Simulation summary

Compound  Space group  Method  Result
CaNbRu  P4/nmm  r2SCAN meta-GGA  magnetization 0.067 T; spin polarization at the Fermi level -3 %
CaMnO(BO3)  Pnma  r2SCAN+U  magnetization 0.61 T